DFT results

| compound | space group | system | theory | result |
|---|---|---|---|---|
| KFe2Se2 | C2/m | - | r2SCAN+rVV10 | formation energy per atom -0.7 eV/atom |
| Fe8As | I4/mmm | - | r2SCAN | crystal density 7.91 g cm⁻³; formation energy with respect to competing phases 35 meV per atom; cohesion energy 4.47 eV/atom; density of states at the Fermi energy 0.63 per eV per atom |
| Ba2LuO6W | #225 | - | PBE | computed E_gap 0.0 eV |
| lithium triborate (LiB3O5) | #33 | gap: HSE06, wavelength: 589, thickness: 500 | r2SCAN | computed Kane energy at the minimum direct band gap 0.14 eV |
| As2PtSi2 | #9 | - | r2SCAN+rVV10 | atomic volume 18 A^3/atom |
| Cu2S2Sr | #12 | - | HSE06 | computed E_gap 1.7 eV |
| Sc5Al9Si4 | C2/m | - | PBE | atomic volume 17 A^3/atom |
| Bi2GeO8Te | #2 | - | PBEsol | formation energy per atom -1.3 eV/atom |
| Al8Mn4Nb | #139 | - | r2SCAN | atomic volume 15 A^3/atom |
| Be2Eu2Si4Y | #65 | - | r2SCAN | bulk modulus B 82 GPa |
| SrCa2H4Te | P3m1 | - | r2SCAN | formation energy per atom -0.8 eV/atom |
| AgPo4Rb2Ta | #70 | - | r2SCAN+rVV10 | atomic volume 39 A^3/atom |
| CsFrSe2 | #189 | - | r2SCAN | crystal density 4.58 g cm⁻³; formation energy with respect to competing phases -6 meV per atom |
| KO3Te | #46 | - | HISS | computed HISS band gap 3.23 eV; computed E_g^dir − E_g (HISS) 0.48 eV |
| CsLiMn2Sb2 | #107 | - | r2SCAN+rVV10 | largest site-resolved magnetic moment 4.06 μB; magnetic polarization J 0.00 T; E(lowest non-FM order) − E(FM) -320.9 meV per magnetic atom |
| BrGdH | #166 | - | r2SCAN+rVV10 | computed minimum direct band gap 0.28 eV |